Calculated properties

Within DFT (PBEsol), Cu diffusion along the coincidence interface of Ru(0001) with Ti(0001) (16:13 surface cells in registry, relative rotation 13.9°, titanium strained by 2.2% and 2.2%) (remark: the same calculation in r2SCAN missed its lab check; an idealized interface; metastable, as the host can rebuild around the defect) is found to have an energy penalty for Cu as an interstitial or interstitialcy relative to its most stable state there of 0.16 eV.